Calculated properties

compound	symmetry	functional	remark	result
In3Cu2Co	P-3m1	PET-OMat-S (machine-learned potential)	-	bulk modulus 91 GPa
RhLiRbF6	P312	GGA-PBEsol	-	lowest optical phonon at the zone centre (negative if imaginary) 60.76 cm⁻¹
MgIn2SnAs4	Fmm2	vdW-DF3-opt2	doubtful: the gap is so narrow that the bands may be crossed or inverted	calculated band gap 0.04 eV
Ta3HfO8	P2/c	r²SCAN	-	density 11.38 g/cm³; mean distance to the nearest neighbour 2.116 Å; lattice constant a 6.159 Å; lattice constant b 6.954 Å; lattice constant c 6.130 Å; β of the conventional cell 109.3 °